{"compound": "AgMo6S8 Chevrel phase", "system": "(10-11)-oriented surface", "method": "r2SCAN", "vacuum work function [eV]": 5.1}
{"compound": "Zr5GaSn3", "space_group": "P63/mcm", "system": "(11-22) surface", "method": "PBEsol", "vacuum work function [eV]": 4.0}